Rh2(trans-O₂C–CH=CH–CO₂)₂(tetrazine) by r2SCAN-D4 -> binding of CF4 23.7 kJ/mol, binding of NF3 21.3 kJ/mol, largest sphere that fits 6.94 Å, largest sphere that passes 5.3 Å
TbNi2P2 [I4/mmm] by r²SCAN -> formation energy -1.10 eV/atom
MgTiO2(10-12) surface [P6_3/mmc] by r²SCAN (remark: may be polar) -> surface energy 1.77 J/m2
ErPt [Pnma], (001) surface by r²SCAN -> surface energy 1.36 J/m2